First-principles data

[PET-OMat-S (machine-learned potential)] Ta6SnPb in Pm-3 (remark: doubtful: the cell and its end members may not have kept one structure): enthalpy of mixing ΔH_mix from the Pm-3n end members Ta3Sn and Ta3Pb = -2.850 meV per atom